HgRuV2 in P4/nmm | r2SCAN (remark: the magnetic order is undecided) | net magnetic moment 0.52 μB per atom
CaHg3Cd3O7HCl in C2/m | HSE06 | computed band gap 1.99 eV
ordered Hg0.5Cd0.5Te0.2S0.8 in P21 | r2SCAN+rVV10 | formation energy -0.47 eV per atom
AcO4N in P-62c | r2SCAN | density 5.98 g/cm³ | energy above competing phases 8 meV/atom | cohesive energy 5.08 eV/atom
Sr2BeTiO5 in Imma | r2SCAN | density 4.87 g/cm³ | energy above competing phases 59 meV/atom | cohesive energy 6.12 eV/atom
AlMgAsTe in Pca21 | HSE06 | computed band gap 2.81 eV
TiCu4Se4 in I-42m | HSE06 | volume 20.3 Å³ per atom
Hf2PbO6 in Pbcn | r2SCAN | bulk modulus 164 GPa
Sn15Zn16TiAs8P24 in P1 | r2SCANh | computed band gap 1.54 eV
Ta3InSi6N12 in P-62m | r2SCAN+rVV10 | shear modulus 53 GPa | Young's modulus 139 GPa
KInMo3O8 in P63mc | r2SCAN | volume 16.1 Å³ per atom
K3Y2Sc4Ni4Bi5Se2 in R3m | r2SCAN+rVV10 (remark: with spin-orbit coupling) | energy above competing phases 72 meV/atom
SrNb2O6 in P-31m, (10-11) surface | r2SCAN | surface energy 0.64 J/m²
Fe2Sb in P4/nmm | r2SCAN | computed band gap 0.00 eV
Ni4CuPbCa9LiSi8O32 in P1 | r2SCAN | volume 12.6 Å³ per atom
Ir3RuLa2 in P-3m1, (10-11) surface | r2SCAN+rVV10 | work function 2.86 eV